DFT results

Li₈VO₆ (R-3, #148), under biaxial strain of +1.5% in the (0001) plane by CHGNet 0.3.0 (machine-learned potential) => ΔE vs. the undeformed cell 1.961 meV/atom, direction-averaged in-plane stress σip (positive for tension) 2.413 GPa
CdSnO3 (Cm), +1% biaxial strain in the (100) plane by DFT (PBE) => ΔE vs. the undeformed cell 2.252 meV/atom, direction-averaged in-plane stress σip (positive for tension) 2.876 GPa
ilmenite-type ZnGeO₃ (R-3, #148), uniaxial [1-100] strain of +2% by DFT (PBE) => ΔE vs. the undeformed cell 2.380 meV/atom, uniaxial stress σ (positive in tension) 3.701 GPa
monoclinic ZrO₂, under biaxial strain of +1.6% in the (010) plane by rigid-ion Morse (force field) => ΔE vs. the undeformed cell 3.324 meV/atom, direction-averaged in-plane stress σip (positive for tension) 2.587 GPa
AgCl (F-43m, #216), uniaxial [110] strain of +2% by GFN1-xTB (tight binding) => ΔE vs. the undeformed cell 0.600 meV/atom, uniaxial stress σ (positive in tension) 0.369 GPa
Ge₂As₂STe₄ (R3m, #160), under biaxial strain of +1% in the (0001) plane by DFT (LDA) => ΔE vs. the undeformed cell 1.664 meV/atom, direction-averaged in-plane stress σip (positive for tension) 1.039 GPa
TaAsCl, atomically thin sheet, +3.2% uniaxial strain along the shortest lattice vector, other dimensions fixed by DFT (PBE) (remark: doubtful) => ΔE vs. the undeformed cell 2.006 meV/atom
Sb₂Se₂Te, atomically thin sheet, strained -1.6% along both in-plane axes by SevenNet-0 (machine-learned potential) => ΔE vs. the undeformed cell 2.845 meV/atom, average in-plane stress (tensile positive) -0.968 N/m